DFT results

When MnZnS2 in Cm is calculated with PBE, the minimum distance from Mn to its nearest neighbors is 2.342 Å and the longest Mn–X distance (X = first-shell neighbor) is 2.412 Å.
We ran PBEsol on Na3MnCPO7 in P21/m and found that its minimum distance from Mn to its nearest neighbors is 2.072 Å and its longest Mn–X distance (X = first-shell neighbor) is 2.370 Å.
We ran PBE on AuCuMn2Sb2 in Cm and found that its minimum distance from Mn to its nearest neighbors is 2.631 Å and its longest Mn–X distance (X = first-shell neighbor) is 3.273 Å.
When TiMnSi2 in P2_1 is calculated with PBEsol, the minimum distance from Mn to its nearest neighbors is 2.262 Å and the longest Mn–X distance (X = first-shell neighbor) is 2.262 Å.
We ran PBE on MnCoSb2As2 in Pm and found that its minimum distance from Mn to its nearest neighbors is 2.423 Å and its longest Mn–X distance (X = first-shell neighbor) is 2.669 Å.
We ran PBEsol on MnRuP2 in P21/m and found that its minimum distance from Mn to its nearest neighbors is 2.249 Å and its longest Mn–X distance (X = first-shell neighbor) is 2.372 Å.
When layered Li2MnO3 in C2/m is calculated with LDA, the minimum distance from Mn to its nearest neighbors is 1.873 Å and the longest Mn–X distance (X = first-shell neighbor) is 1.886 Å.
We ran PBE on paraelectric hexagonal YMnO3 ((10-10) biaxial strain, ε∥ = +2%, ε⊥ = 0) and found that its minimum distance from Mn to its nearest neighbors is 1.916 Å.